Simulation summary

tetragonal MgTe₃ (space group P-42₁m, no. 113) by PET-OMat-S (machine-learned potential) => G_Hill 8.61 GPa, Young's modulus (Voigt–Reuss–Hill average) 22.20 GPa, elastic constant C11 53.54 GPa, elastic constant C12 25.77 GPa, elastic constant C13 6.35 GPa, elastic constant C33 14.61 GPa
monoclinic GaN₂Sc (space group C2, no. 5), keeping the ScInN₂ lattice by r2SCANh => theoretical minimum vertical band gap 2.160 eV